DFT results

HfO2 (space group Pca21), La on Hf's site next to Zr on Hf's site, charge 0, spin 1/2, about C1 symmetry, nucleus: Hf with 7 O at 2.01 to 2.32 Å, 2.09 Å from the atom with the most spin / PBEsol on HSE06 geometries (remark: a lower, rearranged state exists; the electron may be partly the host's own; the isotropic part lacks core polarization) / ¹⁷⁷Hf Fermi contact hyperfine interaction -15.5 MHz / axial part (A∥ − A$_{iso}$)/2 of the ¹⁷⁷Hf hyperfine tensor -0.79 MHz